Formula	Symmetry	Functional	Incompressibility [GPa]
MgPd<sub>2</sub>Ga	P4/mmm	SOGGA	142